DFT (PBEsol) gives monoclinic Pd4Al3Sn (P2_1) an elastic shear modulus of 64 GPa and an elastic modulus (E) of 168 GPa. r2SCAN meta-GGA gives ScAu2Zn (Fm-3m) an elastic shear modulus of 22 GPa and an elastic modulus (E) of 63 GPa. r2SCAN meta-GGA predicts that trigonal BaNbSbO6 (P312) has an elastic shear modulus of 38 GPa and an elastic modulus (E) of 100 GPa. r2SCAN meta-GGA predicts that cubic silicon carbide (Pa-3) has an elastic shear modulus of 202 GPa and an elastic modulus (E) of 460 GPa. Experimentally, SiC (phase not stated) has a shear modulus of 200 GPa (ceramic). Experimentally, SiC (α, P63mc) has a Young's modulus of 450 GPa (pressureless-sintered dense commercial ceramic). DFT (PBEsol) gives monoclinic Ti8MoC6Sb2 (Cm) an elastic shear modulus of 100 GPa and an elastic modulus (E) of 250 GPa. r2SCAN+U gives orthorhombic Na2FeAlO4 (C222_1) an elastic shear modulus of 29 GPa and an elastic modulus (E) of 77 GPa. r2SCAN meta-GGA predicts that YbPd2Sn (Fm-3m) has an elastic shear modulus of 31 GPa and an elastic modulus (E) of 86 GPa. r2SCAN+rVV10 gives TiTaTe4 (P2/m) an elastic shear modulus of 23 GPa and an elastic modulus (E) of 56 GPa.